Simulation summary

Calculations on the reaction O-H* + MoO2Cl2 → O-MoO2Cl* + HCl at a full inhibitor layer of pivalic acid (bound by tBuCOOH + OH* → C5H9O2* + H2O; 3.6 per nm²), less one molecule per cell, on amorphous Al2O3 with 7.2 OH per nm² (1.11 nm² cell, gas at 10 Pa) with transition-state theory on rev-vdW-DF2//r²SCAN+rVV10 (remark: not checked against measurements; from a constrained structure, not a true saddle; one patch of a glass that a learned potential made; the slab has a lower form; the true top may be higher; with estimated vibrations) yield a log₁₀ of the net reaction rate per surface site (s⁻¹) at 250 °C, side reactions ignored of -1.9, a log₁₀ of the net reaction rate per surface site (s⁻¹) at 400 °C, side reactions ignored of -1.5 and a log₁₀ of the net reaction rate per surface site (s⁻¹) at 550 °C, side reactions ignored of -1.2.